cubic barium yttrium protactinium oxide (Ba$_2$YPaO$_6$) [Fm$\bar{3}$m]; r2SCAN; volume: 17.0 Å³ per atom
orthorhombic CuAlNBr [I2$_1$2$_1$2$_1$], ε$_{biax}$ = -1.6% in the (001) plane; PBEsol; volume: 15.9 Å³ per atom
rhombohedral gallium aluminum antimonide (Ga$_3$Al$_2$Sb$_5$) [R3m], -1.5% strain applied along the [1$\bar{1}$00] axis; PBEsol; volume: 28.7 Å³ per atom
orthorhombic Ti$_2$Nb$_3$Mo$_3$ intermetallic [Pmm2], ε$_{biax}$ = +1.2% in the (010) plane; PBE; volume: 16.9 Å³ per atom